- HfSiTa (space group I4/mmm): r2SCAN reflectivity (450 nm) 50 %, reflectivity (550 nm) 52 %, reflectivity (633 nm) 53 %, reflectivity (650 nm) 54 %
- Ag2Au6Pt (space group C2/m): r2SCAN reflectivity (450 nm) 52 %, reflectivity (550 nm) 58 %, reflectivity (633 nm) 64 %, reflectivity (650 nm) 65 %
- As2CaPd5Y (space group P4/mmm): r2SCAN reflectivity (450 nm) 48 %, reflectivity (550 nm) 57 %, reflectivity (633 nm) 60 %, reflectivity (650 nm) 61 %
- LiNb2O5 (space group Cmcm): r2SCAN reflectivity (450 nm) 7 %, reflectivity (550 nm) 7 %, reflectivity (633 nm) 49 %, reflectivity (650 nm) 53 %